DFT results

compound  space group  case  theory  remark  result
Ti2Cr2C3  R-3m  -  GGA-PBEsol  -  minimum optical phonon frequency ω_min at the Γ point (imaginary modes negative) 84.28 1/cm
ScAuSnS2Se  Cmcm  (010) surface, 7.0 Å film  r²SCAN  -  surface energy γ 0.24 J m-2
VB3  C2/m, monoclinic  -  r²SCAN  -  average distance from V to its 12 nearest neighbors 2.258 Å
thortveitite-type In2Ge2O7  C2/m  Cr substituting for Ge, 1 in 8  vdW-DF-cx  doubtful: it includes the strain energy of another functional's geometry  substitution energy -0.96 eV
Heusler MnCo2Si  Fm-3m  Pd substituting for Co, 1 in 16  r²SCAN  -  substitution energy 0.26 eV
Sc3NiZn2  Cmmm  (010) surface, 20.6 Å film  MS-PBEl  -  theoretical band gap 0.00 eV
zinc dibromide (ZnBr2)  -  neutral vacant Br site in a sheet, 36-atom cell  HSE  -  theoretical largest gap near EF 4.374 eV; theoretical HOMO-LUMO energy gap ΔEHL 0.000 eV
ScTl2SbTe4  P2/m, monoclinic  Pb substitutional on Tl (site 1 of 2), 1 in 8  r²SCAN  -  a 7.645 Å; lattice constant b 4.333 Å; lattice parameter c 8.334 Å; average nearest-neighbor distance at the 6-coordinate dopant site 3.313 Å; ΔV/V (per-atom volumes) -0.680 %
Ta2MoZnGa  Pmc21, orthorhombic  -  SG4  -  density of electronic states g(E) within roughly 0.4 eV on either side of the Fermi level 0.363 states/eV per atom
Rh2Pt  P-3m1  -  optB86b-vdW  -  atomic volume 14.3 Å^3/atom
SrCaNCl  R3m  (11-20) surface, 3.7 Å film  HISS  -  theoretical band gap 1.94 eV
Cr4AgZnS8  I-4m2, tetragonal  -  GGA-PBEsol  -  density of electronic states g(E) within roughly 0.4 eV on either side of the Fermi level 0.356 states/eV per atom; near-EF spin polarization 87.76 %; highest spin moment of any atom 2.631 μB